- stack of two identically oriented InSe monolayers with a lateral offset midway between those of AbbA BccB and AbbA CaaC, in-plane lattice strained -4% along both axes, site letters run upward, cations lowercase and anions uppercase: rev-vdW-DF2 (remark: not checked against measurements; sensitive to the choice of valence shells) energy relative to AbbA BccB stacking 15.27 meV per unit cell, interlayer spacing between the facing atomic planes 3.206 Å